We ran PBEsol+DMFT on CaInVF6 in P312, trigonal and found that its largest paramagnetic-state d-shell local moment at long times is 1.964 μ_B and its max. instantaneous d moment is 2.082 μ_B.
We ran r²SCAN on a neutral vacant titanium site (Va_Ti) (site 1 of 4) in Ti5Mo3C2N2 in C2, monoclinic (supercell size: 36 atoms, reference: pure elements) and found that its formation enthalpy is 3.17 eV.
We ran HSEsol on TaRu6Al5 in Cmmm, orthorhombic and found that its density of electronic states g(E) within roughly 0.4 eV on either side of the Fermi level is 0.488 states/eV per atom.
When the (001) surface of Fe2PdNi6 in C2/m (14.3 Å film) is calculated with LDA, the density of electronic states g(E) within roughly 0.2 eV on either side of the Fermi level is 1.268 states/eV per atom, the spin polarization near E_F is -71.26 % and the largest atomic spin magnetic moment is 2.846 μ_B.
When a neutral zinc-on-iridium antisite defect (Zn_Ir) in Sc4IrNi2Zn in R-3m, rhombohedral (supercell of 32 atoms) is calculated with HSE06, the density of electronic states g(E) within roughly 0.4 eV on either side of the Fermi level is 0.457 states/eV per atom.
When Sc4PtIn3 in P4/mmm, tetragonal is calculated with GGA-PBEsol, the density of electronic states g(E) within roughly 0.2 eV on either side of the Fermi level is 0.794 states/eV per atom.
When antimony substituting for tin (Sb_Sn) in ScFe2SnO6 in R3, rhombohedral (1-in-4 replacement) is calculated with r²SCAN (remark: doubtful), the substitution energy E_sub is 1.37 eV.
We ran GGA-PBEsol on the (100) face of CuIn in I4/m, tetragonal (4.7 Å thick layer) and found that its γ_surf is 0.92 J m-2.
We ran r²SCAN on the (110) face of Ir3CoSi2 in Pmc2_1, orthorhombic (10.4 Å thick layer) (remark: doubtful) and found that its E_vac − E_F is 4.98 eV.
When the (110) surface of Ca5PdAu4 in P4/mmm (10.0 Å film) is calculated with r²SCAN, the E_vac − E_F is 2.79 eV.
We ran r²SCAN on Mg2Cd2SeTe3 in R3m, rhombohedral and found that its cell length a is 4.532 Å and its unit-cell parameter c is 44.19 Å.
We ran GGA-PBEsol on nickel substituting for platinum (Ni_Pt) in Fe2PtPd in P2/m, monoclinic (1-in-8 replacement) and found that its density of electronic states g(E) within roughly 0.4 eV on either side of the Fermi level is 0.754 states/eV per atom, its spin polarization near E_F is -42.06 %, its net magnetic moment of the simulation cell (spin only) is 51.88 μ_B and its largest atomic spin magnetic moment is 2.914 μ_B.
We ran r²SCAN on a neutral hydrogen interstitial defect (H_i) in Ca6LaTe8 in I4/mmm, tetragonal (supercell size: 30 atoms, reference: pure elements) and found that its formation enthalpy is 0.06 eV.
We ran r²SCAN+rVV10 on HfCrP in P-62m, hexagonal and found that its formation enthalpy is -0.92 eV atom⁻¹.
When a neutral vacant tantalum site (Va_Ta) (next to 8 W) in Ta4NbW11 in P-4m2, tetragonal (supercell size: 32 atoms, reference: pure elements) is calculated with GGA-PBEsol, the formation enthalpy is 4.67 eV.
We ran r²SCAN on mercury substituting for gold (Hg_Au) in Au3In4 in I-43d, cubic (1-in-12 replacement) and found that its cell length a is 8.512 Å, its average distance from the impurity site to the 8 nearest atoms is 3.069 Å and its relative variation of the volume per atom is 1.593 %.